Computed values

At the HSE06 level, ordered Sc2Se2.5S0.5 (Pm) shows a formation enthalpy of -1.97 eV/atom.
As measured, Mg0.4Zn0.6O (alloy, wurtzite, P63mc) has an optical gap of 4.35 eV (film, 298 K, approximate, excitonic absorption edge, barrier layers, optical transmittance). According to DD-r²SCANH, ordered Mg0.4Zn0.6O (I-4m2) (-2% biaxial strain in the (001) plane) has a calculated lowest direct bandgap of 4.089 eV.
According to LAK, Ti2InSb3 (P-4m2) has a mean density of states in a window of roughly ±0.2 eV centred on E_F of 0.533 states/eV per atom.
At the LDA level, ordered In0.25Al0.75P0.75As0.25 (Pmm2) shows a mean atomic volume of 21.7 Å³ per atom.
According to r²SCAN, Rb4MgP2 (R-3m) has a crystal density of 2.466 g cm⁻³, a mean distance to the closest neighbouring atom of 3.004 Å, a lattice parameter a of 6.006 Å, a unit-cell edge length c of 27.69 Å and an average Mg-site bond length (2 nearest neighbors) of 2.379 Å.
According to LC-ωPBE, BaSrSi (F-43m) has a calculated lowest direct bandgap of 4.607 eV.
At the HSE06 level, In3SbS3 (Cm) shows a mean atomic volume of 31.5 Å³ per atom.
According to GGA-PBEsol, AgCuCdGeSe4 (I-4) has a mean atomic volume of 24.1 Å³ per atom.
According to GGA-PBEsol, SrZrAg2 (P4/mmm) has an elastic constant C13 of 48.60 GPa, an elastic constant C33 of 108.5 GPa, an elastic constant C44 of 28.61 GPa, an unscreened plasma energy averaged over polarisation directions of 3.673 eV, an intraband plasma frequency ω_p (E ∥ ab) of 4.184 eV and a Drude plasma energy ħω_p along the c axis of 2.337 eV.
At the HISS level, In3AlAs4 (R3m) shows a calculated E_g of 1.27 eV.
According to GGA-PBEsol, AuAg (C2/m) has a mean atomic volume of 16.8 Å³ per atom.
According to GGA-PBEsol, FeOsRhGe (F-43m) has a crystal density of 13.22 g cm⁻³, a mean distance to the closest neighbouring atom of 2.581 Å, a lattice parameter a of 5.961 Å and an average Os-site bond length (8 nearest neighbors) of 2.581 Å.